transition-state theory on rev-vdW-DF2//r2SCAN+rVV10 run on a-SiO2 (4.1 OH/nm²), bis(ethylcyclopentadienyl)ruthenium adsorbed on a full inhibitor layer of 1,3-diisopropylimidazol-2-ylidene (bound by IiPr + H* → C9H17N2*; 0.7 per nm²), 1.45 nm² slab cell, gas phase at 10 Pa (remark: not checked against measurements; one patch of a glass that a learned potential made; the slab has a lower form; with estimated vibrations) finished: common logarithm of the fraction of sites occupied by the intact molecule at equilibrium at 250 °C, disregarding reactions = -7.2